First-principles data

Q: What does r2SCAN with spin–orbit coupling + Boltzmann transport with a constant relaxation time give for Nb2CAs MAX phase (P6_3/mmc, No. 194) (at the r2SCAN equilibrium geometry) (remark: the same calculation in r2SCAN missed its lab check on Hall coefficients for a constant mean free path)?
A: The weak-field ordinary Hall coefficient at 295 K with the magnetic field along the a axis is -1.62 ×10⁻¹⁰ m³/C, the ordinary part of the weak-field Hall coefficient at 295 K for H//c (RH < 0 if electron-like) is -1.30 ×10⁻¹⁰ m³/C and the orientation-averaged normal Hall coefficient at 295 K (low field, negative for n-type conduction) is -1.51 ×10⁻¹⁰ m³/C.

Task: estimate the HSE06 + Boltzmann transport with a constant mean free path result for YNiIn (P-62m) (r2SCAN structure) (remark: the same calculation in r2SCAN missed its lab check; so anisotropic that a polycrystal's value can lie far from the mean).
Answer: weak-field ordinary Hall coefficient at 295 K with the magnetic field along the a axis 0.454 ×10⁻¹⁰ m³/C, ordinary part of the weak-field Hall coefficient at 295 K for H//c (RH < 0 if electron-like) 5.22 ×10⁻¹⁰ m³/C and orientation-averaged normal Hall coefficient at 295 K (low field, negative for n-type conduction) 2.04 ×10⁻¹⁰ m³/C

Task: estimate the r2SCAN + Boltzmann transport with electron-phonon scattering result for NbNiB (Cmcm, No. 63) (cell edges c, a, b in order of increasing length) (remark: this method missed its lab check on Hall coefficients for a constant mean free path; so anisotropic that a polycrystal's value can lie far from the mean).
Answer: weak-field ordinary Hall coefficient at 295 K with the magnetic field along the a axis 2.20 ×10⁻¹⁰ m³/C, ordinary RH (B ∥ b, B → 0, 295 K) -0.678 ×10⁻¹⁰ m³/C, ordinary part of the weak-field Hall coefficient at 295 K for H//c (RH < 0 if electron-like) 1.16 ×10⁻¹⁰ m³/C, orientation-averaged normal Hall coefficient at 295 K (low field, negative for n-type conduction) 0.893 ×10⁻¹⁰ m³/C and phonon-limited Hall mobility at 295 K from direction-averaged transport coefficients 3.3 cm²/Vs

Task: estimate the PBEsol + Boltzmann transport with a constant relaxation time result for Sc2Pt (Pnma, No. 62) (r2SCAN-relaxed structure, b < a < c) (remark: the same calculation in r2SCAN missed its lab check on Hall coefficients for a constant mean free path; so anisotropic that a polycrystal's value can lie far from the mean).
Answer: weak-field ordinary Hall coefficient at 295 K with the magnetic field along the a axis -4.30 ×10⁻¹⁰ m³/C, ordinary RH (B ∥ b, B → 0, 295 K) 5.05 ×10⁻¹⁰ m³/C, ordinary part of the weak-field Hall coefficient at 295 K for H//c (RH < 0 if electron-like) 0.514 ×10⁻¹⁰ m³/C and orientation-averaged normal Hall coefficient at 295 K (low field, negative for n-type conduction) 0.424 ×10⁻¹⁰ m³/C

Task: estimate the r2SCAN + Boltzmann transport with a constant relaxation time result for Mg5Hg3 (P6_3/mcm, No. 193) (at the r2SCAN equilibrium geometry) (remark: this method missed its lab check on Hall coefficients for a constant mean free path).
Answer: weak-field ordinary Hall coefficient at 295 K with the magnetic field along the a axis 4.43 ×10⁻¹⁰ m³/C, ordinary part of the weak-field Hall coefficient at 295 K for H//c (RH < 0 if electron-like) 4.72 ×10⁻¹⁰ m³/C and orientation-averaged normal Hall coefficient at 295 K (low field, negative for n-type conduction) 4.53 ×10⁻¹⁰ m³/C

Task: estimate the r2SCAN with spin–orbit coupling + Boltzmann transport with a constant mean free path result for beta-Pd2As (at the r2SCAN equilibrium geometry) (remark: the same calculation in r2SCAN missed its lab check).
Answer: weak-field ordinary Hall coefficient at 295 K with the magnetic field along the a axis 0.287 ×10⁻¹⁰ m³/C, ordinary part of the weak-field Hall coefficient at 295 K for H//c (RH < 0 if electron-like) 0.429 ×10⁻¹⁰ m³/C and orientation-averaged normal Hall coefficient at 295 K (low field, negative for n-type conduction) 0.334 ×10⁻¹⁰ m³/C

Task: estimate the r2SCAN with spin–orbit coupling + Boltzmann transport with a constant mean free path result for Ba5Al5Pb (P-6m2, No. 187) (at the r2SCAN equilibrium geometry) (remark: the same calculation in r2SCAN missed its lab check).
Answer: weak-field ordinary Hall coefficient at 295 K with the magnetic field along the a axis 11.4 ×10⁻¹⁰ m³/C, ordinary part of the weak-field Hall coefficient at 295 K for H//c (RH < 0 if electron-like) -5.22 ×10⁻¹⁰ m³/C and orientation-averaged normal Hall coefficient at 295 K (low field, negative for n-type conduction) 5.86 ×10⁻¹⁰ m³/C

Q: What does r2SCAN + Boltzmann transport with a constant relaxation time give for BaNi2Ge2 (I4/mmm) (r2SCAN structure) (remark: this method missed its lab check on Hall coefficients for a constant mean free path; so anisotropic that a polycrystal's value can lie far from the mean)?
A: The weak-field ordinary Hall coefficient at 295 K with the magnetic field along the a axis is 1.86 ×10⁻¹⁰ m³/C, the ordinary part of the weak-field Hall coefficient at 295 K for H//c (RH < 0 if electron-like) is 0.840 ×10⁻¹⁰ m³/C and the orientation-averaged normal Hall coefficient at 295 K (low field, negative for n-type conduction) is 1.52 ×10⁻¹⁰ m³/C.

Task: estimate the RPBE + Boltzmann transport with electron-phonon scattering result for B33 ZrAl (cell edges ordered a < c < b) (remark: the same calculation in r2SCAN missed its lab check on Hall coefficients for a constant mean free path; so anisotropic that a polycrystal's value can lie far from the mean).
Answer: weak-field ordinary Hall coefficient at 295 K with the magnetic field along the a axis 13.1 ×10⁻¹⁰ m³/C, ordinary RH (B ∥ b, B → 0, 295 K) 1.20 ×10⁻¹⁰ m³/C, ordinary part of the weak-field Hall coefficient at 295 K for H//c (RH < 0 if electron-like) 1.77 ×10⁻¹⁰ m³/C, orientation-averaged normal Hall coefficient at 295 K (low field, negative for n-type conduction) 5.37 ×10⁻¹⁰ m³/C and phonon-limited Hall mobility at 295 K from direction-averaged transport coefficients 16 cm²/Vs

Task: estimate the PBEsol + Boltzmann transport with a constant mean free path result for Rh5B4 (P6_3/mmc, No. 194) (at the r2SCAN equilibrium geometry) (remark: the same calculation in r2SCAN missed its lab check; a component's sign depends on the scattering that is assumed).
Answer: weak-field ordinary Hall coefficient at 295 K with the magnetic field along the a axis 3.44 ×10⁻¹⁰ m³/C, ordinary part of the weak-field Hall coefficient at 295 K for H//c (RH < 0 if electron-like) 0.703 ×10⁻¹⁰ m³/C and orientation-averaged normal Hall coefficient at 295 K (low field, negative for n-type conduction) 2.52 ×10⁻¹⁰ m³/C

Task: estimate the r2SCAN + Boltzmann transport with a constant relaxation time result for Zr2Ni2Sn (P4/mbm, No. 127) (at the r2SCAN equilibrium geometry) (remark: this method missed its lab check on Hall coefficients for a constant mean free path; the mean Hall coefficient's sign depends on the scattering that is assumed; so anisotropic that a polycrystal's value can lie far from the mean).
Answer: weak-field ordinary Hall coefficient at 295 K with the magnetic field along the a axis 1.01 ×10⁻¹⁰ m³/C, ordinary part of the weak-field Hall coefficient at 295 K for H//c (RH < 0 if electron-like) -4.31 ×10⁻¹⁰ m³/C and orientation-averaged normal Hall coefficient at 295 K (low field, negative for n-type conduction) -0.762 ×10⁻¹⁰ m³/C

Q: What does r2SCAN + Boltzmann transport with a constant relaxation time give for YNb6Sn6 (P6/mmm) (r2SCAN structure) (remark: this method missed its lab check on Hall coefficients for a constant mean free path)?
A: The weak-field ordinary Hall coefficient at 295 K with the magnetic field along the a axis is -3.60 ×10⁻¹⁰ m³/C, the ordinary part of the weak-field Hall coefficient at 295 K for H//c (RH < 0 if electron-like) is 8.29 ×10⁻¹⁰ m³/C and the orientation-averaged normal Hall coefficient at 295 K (low field, negative for n-type conduction) is 0.364 ×10⁻¹⁰ m³/C.